We ran r2SCAN with HSE06 band edges on S_i in cadmium zinc sulfide CdZnS2 (Pmc21) and found that its full width at half maximum of the emission band at 300 K for electron capture at charge +1 is 0.36 eV.
We ran r2SCAN+rVV10 on the (100) surface of CaLa2Se4 (I-42d) (ending in half a plane of Ca over 2 Se, from the bulk band edges) and found that its electron affinity is 2.56 eV.
We ran DFT (r2SCAN) on a (100) slab of SrZn5 intermetallic (Pnma) (Sr-terminated, with 2 Zn beneath) and found that its electron work function is 2.62 eV.
When V_K in potassium sodium telluride KNaTe (Pnma) (Δμ at the growth limit of lowest defect ΔHf) is calculated with r2SCAN+rVV10 with HSE06 band edges (remark: further charges may be stable), the E_form (EF at midgap) is 0.18 eV.
We ran r2SCAN+rVV10 on C4H3KN2O4(001) surface (C2/c) (O-terminated, with K beneath) and found that its displacement of surface oxygen atoms away from the middle of the slab is -0.02 Å.
We ran DFT (r2SCAN) on Ba2NF(10-14) surface (R-3m) (Ba-terminated, with NF beneath) and found that its displacement of surface barium atoms away from the middle of the slab is -0.02 Å.
We ran r2SCAN+rVV10 on EuO(NO3) (Aem2) and found that its energy above the hull (EAH) is 0.0 meV atom⁻¹, its cohesive energy Ec is 4.70 eV per atom and its crystal density is 5.13 g/cm³.
When a random alloy of Hf2.25Ti0.75Ni20B6 (Fm-3m) is calculated with DFT (r2SCAN), the formation energy from the elements is -0.44 eV per atom.